Computed values

Crystal & Symmetry & System & Theory & Remark & Result \\
\hline
gaseous TiC10H30N6Si in the saturated vapor over solid Ti2(C6H18N4Si)2(NMe2)4 (C6H18N4Si has SMILES CN(C)[Si]([N-2])(N(C)C)N(C)C) & - & 1 formula unit per primitive cell of the P-1 molecular crystal & r2SCAN-D4//rev-vdW-DF2 & the same calculation in rev-vdW-DF2 missed its lab check on differences between like compounds; melting and decomposition are ignored; this method overstates metal-organics' vapor pressures, on average over tenfold & vapor mole fraction yi at P_sat = 1 Torr 6.7e-20 \\
acid dissociation [Pd(OH)(H2O)3]⁺ ⇌ [Pd(OH)2(H2O)2] + H⁺ in water & - & - & ωB97M-V/SMD//B3LYP-D4 with no outer waters and a literature proton hydration energy & this method missed its lab check; the method's mean absolute error on like measurements is 4.1 log units & acid dissociation exponent at 25 °C 2.8; ΔrG° at 25 °C 15.8 kJ mol⁻¹ \\
Heusler Ni2ZrAl & - & - & RPBE & not checked against measurements; the lattice has imaginary phonons at 295 K in one or more functionals & ballistic conductance per unit area across the (001) plane 0.687 ×10¹⁵ S/m²; ballistic conductance per unit area across the (110) plane 0.765 ×10¹⁵ S/m²; ballistic conductance per unit area across the (111) plane 0.830 ×10¹⁵ S/m²; mean ballistic G/A, averaged over all planes 0.771 ×10¹⁵ S/m² \\
third transition state in the aqueous cleavage of the Al-O bond of Al(OH)2(H2O)-OSi(OH)3 (a cluster model of a silicate of Al) by HF2⁻ with NH4⁺ & - & 3 further explicit waters, etchant at 1 mol/L, its parts already together, a path on which the metal first binds the new group; at this point: H transfer & ωB97M-V/SMD//B3LYP-D4 & - & WBI(Al–O_leaving) 0.34; IAO-derived charge of the aluminum center 1.51 e; q_IAO(leaving O) -0.98 e \\
MoSi2(110) surface step Mo(OH)(a) → MoO(a) + H(a) (tetragonal phase, Mo/Si-terminated) & - & - & harmonic transition-state theory on rev-vdW-DF2 & this method missed its lab check on barriers & log₁₀ of the forward rate constant kf (s⁻¹) at 200 °C 1.0; log₁₀ of the forward rate constant kf (s⁻¹) at 300 °C 2.9; log₁₀ of the forward rate constant kf (s⁻¹) at 400 °C 4.3; log10 of the reverse rate constant in s⁻¹ at 300 °C, per site at unit coverages 3.0 \\
asymmetric 33.6° grain boundary (-2 -13 5)/(-3 -3 2) (Σ33) in bcc Mo & - & - & LAK + Landauer transport & the same calculation in r2SCAN missed its lab check & resistance-area product 0.886 fΩ m²; mean electron reflectance with the (-2 -13 5) grain as the incident side 51.2 %; mean electron reflectance with the (-3 -3 2) grain as the incident side 50.7 %; Landauer conductance divided by cross-sectional area 0.5750 ×10¹⁵ S/m² \\
beta-Si3N4 & - & Al atom occupying a Si lattice site (Al(Si)) & r2SCAN with HSE06 band edges & such peaks were too low in GaN; this method missed its lab check on levels & photoluminescence peak energy for radiative recombination of a conduction-band electron with the defect in charge state 0 4.32 eV \\
surface step Rh(CH3C(O)CHC(CH2)O)(C2H4)2* → Rh(C2H4)2* + CH3C(O)CHC(CH2)O* on the Rh(211) surface & - & - & harmonic transition-state theory on optB88-vdW//rev-vdW-DF2 & the same calculation in rev-vdW-DF2 missed its lab check on barriers & log₁₀ of the forward rate constant kf (s⁻¹) at 200 °C 4.3; log₁₀ of the forward rate constant kf (s⁻¹) at 300 °C 5.9; log₁₀ of the forward rate constant kf (s⁻¹) at 400 °C 7.1 \\
surface-bound Al(N(CH3)2)3 on RuAl(100) with aluminum termination & - & - & RPBE//rev-vdW-DF2 & the same calculation in rev-vdW-DF2 missed its lab check & adsorption energy, with more negative values meaning stronger binding -1.15 eV; formation energy w.r.t. Al(s) + CH4(g) + NH3(g) + H2(g) 5.31 eV \\
W5Si3 & I4/mcm & - & RPBE & not checked against measurements & Schottky defect formation energy per formula unit, non-interacting defects 3.49 eV; antisite pair formation energy (non-interacting defects) 1.92 eV; W Frenkel defect formation energy per pair, non-interacting limit 5.84 eV; Si Frenkel defect formation energy per pair, non-interacting limit 5.65 eV \\
Al3Sc & Pm-3m & free-standing 0.8 nm diameter [100] nanowire, 12 atoms per repeat, as Al9Sc3 & r2SCAN & not checked against measurements & energy per atom relative to the bulk crystal at 0 K 0.946 eV atom⁻¹; effective surface energy γ_eff at 0 K (excess energy per nominal area) 1.77 J/m2 \\
pair of neutral P and Ga atoms in vacuum & - & lowest state found, head-on (180° c.m. scattering), c.m. energies & scalar-relativistic LDA & not checked against measurements & turning-point distance for a collision energy of 1000 eV 0.483 Å; turning-point distance for a collision energy of 3000 eV 0.3216 Å \\
the reactant complex of the gas-phase abstraction WO2Cl2 + CH3 → WO2Cl + CH3Cl & - & doublet & ωB97X-D3(BJ) & - & length of the W–Cl bond that is cleaved in the reaction 2.28 Å; MBO(W–Cl) for the bond broken during the reaction 1.05; C-Cl internuclear distance for the bond formed in going from reactants to products 3.15 Å; C-Cl Mayer bond order (bond formed by the reaction) 0.00 \\
native copper oxide modeled as Cu2O(100) with 5.6 bridging OH nm⁻² & - & reaction O-H* + MoCl5 → O-MoCl4* + HCl at a full inhibitor layer of aniline (bound by aniline + OH* → C6H6N* + H2O; 4.2 per nm²), less one molecule per cell,, surface cell area 1.43 nm², p = 10 Pa & transition-state theory on HSE06-D3(BJ)//r2SCAN+rVV10 & not checked against measurements; an unconfirmed saddle; its electronic state is in doubt; the adsorbed precursor is ionized, so this holds only at about one per cell; with estimated vibrations & Arrhenius activation energy at 400 °C, relative to the adsorbed state 1.17 eV; log10 of the surface reaction rate constant relative to the adsorbed state, k in s⁻¹, T = 400 °C 2.9 \\
InAl7N8 & Cm & interstitial Cr atom (Cr(i)), alloy with an ordered atomic arrangement & G0W0 from r2SCAN + r2SCAN relaxation energies & a lower state may be missing; less sure for a partly filled d or f shell; the host's gap may be too narrow; not converged with the cell's size; not checked against measurements & (+/0) defect level above the top of the valence band 4.53 eV \\
AlMe2(OiPr) adsorbed on fluorinated wurtzite ZnO(10-10), with 11.9 F per nm² & - & coverage 0.75 per nm², reacted: split into AlC3H7OF (with F from the surface, on F, O and Zn) and C2H6 (unbound), 2 Al-C bonds opened and 1 C-C bond formed & r2SCAN+rVV10 & not checked against measurements; electrons probably enter the slab's conduction band, so it's sensitive to the cell and method; counts from the monomer, though the vapour can be largely dimers; the surface is metastable, as it has a lower form; other products may be lower & reactive adsorption energy relative to the gas-phase molecule (negative = exothermic) -3.17 eV \\
α-quartz SiO2 & - & defect pair of a Zr atom occupying a Si lattice site and an interstitial H atom (Zr(Si)–H(i)), charge -1, C1 symmetry, local vibrational mode: the highest of 4, mainly a stretch of Zr-H & r2SCAN & - & harmonic wavenumber 1627 cm^-1; harmonic mode frequency ω (72-site supercell, Brillouin zone sampled at one point) 1607 cm^-1 \\
gas-phase dissociative ionization e⁻ + Al(C5Me5)Me → Al(C5Me5)⁺ + CH3 + 2 e⁻ & - & - & PBE0-D3(BJ)//ωB97X-D3(BJ) & not checked against measurements & thermodynamic threshold energy at 0 K 8.06 eV \\
gaseous BH(NH2) & - & name: amidohydridoboron & B2GP-PLYP-D3(BJ)//ωB97X-D3(BJ) & not checked against measurements & vertical ionization energy 8.05 eV; IE_ad 6.88 eV \\
reaction of gaseous NbBr5 with 13/12 Si3H8(g) to give solid NbSi2, 5/4 SiBr4(g) and 13/3 H2(g) & - & - & ωB97M-V with measured sublimation enthalpies and rev-vdW-DF2's formation energy of the solid & this method missed its lab check & reaction enthalpy ΔH at T = 298 K -3.86 eV \\
gaseous TiEt⁺ & - & triplet, rearranged, cation of: ethyltitanium & ωB97X-D3(BJ) & - & shortest titanium–carbon distance 2.034 Å \\
monoclinic HfO2 & - & defect pair of a Mg atom occupying a Hf lattice site and a N atom occupying an O lattice site (Mg(Hf)–N(O)), most favourable atomic arrangement for each defect charge & HSE06 & the supercell may bias an open shell's anisotropy; not checked against measurements & ε(+2/+1) − E_VBM at ΔV/V = -1.5% (hydrostatic) 1.968 eV; ε(+2/+1) − E_VBM at ΔV/V = +1.5% (hydrostatic) 2.053 eV; ε(+2/+1) − E_VBM at +2% biaxial (001) strain 1.988 eV; CTL (+2/+1) referenced to the valence band edge at -1% strain, uniaxial loading along [100] 2.065 eV; CTL (+2/+1) referenced to the valence band edge at +1% strain, uniaxial loading along [100] 1.944 eV \\
free-standing (100) slab of polar orthorhombic (Pca21) Hf0.5Zr0.5O2 with 6 cation layers & - & polar axis c, Hf and Zr in alternate planes, 1×2 cell, bare, doped with 1 La for Hf and 1 interstitial H per 51 Å² cell, dopants in the outermost cation layer at the face with the lower vacuum level before doping & LDA on r2SCAN+rVV10 geometries & not checked against measurements; the doped film is only metastable & ΔE_sol (host + hexagonal La2O3 + H2O → doped host + monoclinic HfO2) -2.223 eV per La; vacuum-level offset relative to its undoped value (high-E_vac face minus low-E_vac face, labelled prior to doping) 0.97 eV \\
pair of neutral Ti and Ge atoms in vacuum & - & lowest electronic state found, interaction energy divided by the bare nuclear Coulomb repulsion & scalar-relativistic r2SCAN & not checked against measurements; r2SCAN's free Ti atom has a configuration that isn't the lowest in CCSD(T) & φ(r = 1.5 Å) 0.00148; φ(r = 1.6 Å) 0.000895; φ(r = 1.8 Å) 0.000158; φ(r = 2 Å) -0.000192; φ(r = 2.2 Å) -0.000406 \\